{"compound": "Cd1 Mg3 Te4", "space_group": "P-43m, No. 215", "system": "silver incorporated on the cadmium sublattice (Ag_Cd), an ordered alloy", "method": "r2SCAN+rVV10", "unpaired electron number in the q = 0 state": 1, "unpaired electron number in the q = -1 state": 0.0}